compound, space group, case, theory, remark, specific surface energy [J/m²]
cubic TaH2, No. 225, "(111) slab, 5.2 Å film", MACE-MPA-0 (machine-learned potential), -, 1.09
HgTl4S2, P-1, "(100) surface, 11.6 Å film", PET-MAD-S 1.6+D3(BJ) (machine-learned potential), -, 0.30
orthorhombic WAlO4, No. 65, "(010) slab, 6.6 Å film", PET-OMat-S (machine-learned potential), -, 0.68
Ba2IrPdIn4, Amm2, "(010) surface, 4.5 Å film", PET-OMat-S (machine-learned potential), -, 0.65
tetragonal VMo, No. 129, "(001) slab, 12.2 Å film", hybrid DFT (HSE06), doubtful: it includes the strain energy of another functional's geometry, 3.71
rhombohedral CaZnSbH, No. 166, "(11-20) slab, 10.8 Å film", HISS+SOC, doubtful: it includes the strain energy of another functional's geometry, 0.53
In3AlSb4, C2/m, "(100) surface, 7.0 Å film", DFT (PBEsol), -, 0.51
LaPd2Ga, R-3m, "(11-20) surface, 6.6 Å film", rev-vdW-DF2, doubtful: it includes the strain energy of another functional's geometry, 1.27